Calculated properties

| crystal | symmetry | system | theory | density of states within about 0.4 eV of the Fermi level [states/eV per atom] |
|---|---|---|---|---|
| RuPdGaAl | Pmmm | Hg-on-Ga substitution (Hg_Ga), 1 of 8 replaced | DFT (PBEsol) | 0.293 |